First-principles data

Compound; Space group; System; Functional; ρ [g cm⁻³]; ⟨d_NN⟩ [Å]; Smallest first-neighbour distance of palladium [Å]; Distance from palladium to the furthest atom in its first coordination sphere [Å]; Average transverse strain [%]
ScPdNi4; F-43m; -3% uniaxial strain along [110]; r²SCAN; 8.609; 2.460; 2.725; 2.933; 0.920